Calculated properties

Q: What does CCSD(T) with measured sublimation enthalpies and rev-vdW-DF2's formation energy of the solid give for the reaction Ti(CH3)2Cp2(g) + 2 SiH3CH3(g) → TiSi2(s) + 2 CpH(g) + 4 CH4(g)?
A: The ΔH_rxn(298 K) is -1.83 eV.

Q: What does ωB97M-V with measured sublimation enthalpies give for the overall reaction Mo(C₆H₆)₂(g) + 6NH₃(g) = Mo(s) + C₆H₆(g) + 6HCN(g) + 9H₂(g) (remark: this method missed its lab check)?
A: The ΔH_rxn(298 K) is 8.85 eV.

Task: estimate the CCSD(T) with measured sublimation enthalpies result for the reaction NiCp(NO)(g) + 4 N2O(g) → Ni(s) + 5 CO(g) + 5/2 H2(g) + 9/2 N2(g).
Answer: ΔH_rxn(298 K) -10.94 eV

Q: What does CCSD(T) with measured sublimation enthalpies give for the reaction WOCl4(g) + 3 SiH(CH3)3(g) → W(s) + 5/2 SiCl(CH3)3(g) + 1/2 SiCl3CH3(g) + CO(g) + 3 H2(g)?
A: The ΔH_rxn(298 K) is -1.33 eV.

Task: estimate the ωB97M(2) with measured sublimation enthalpies result for the reaction Cu(hfac)(vtms)(g) + 1/2 H2(g) → Cu(s) + Hhfac(g) + vtms(g) (Hhfac: hexafluoroacetylacetone (enol), hfac: hexafluoroacetylacetonate, vtms: vinyltrimethylsilane, SiC5H12) (remark: the same calculation in ωB97M-V missed its lab check).
Answer: ΔH_rxn(298 K) 0.39 eV

Task: estimate the ωB97M-V with measured sublimation enthalpies result for the reaction Rh(acac)(CO)2(g) + 2 O3(g) → Rh(s) + 3 CO2(g) + 4 CO(g) + 7/2 H2(g) (acac: acetylacetonate) (remark: this method missed its lab check).
Answer: ΔH_rxn(298 K) -13.84 eV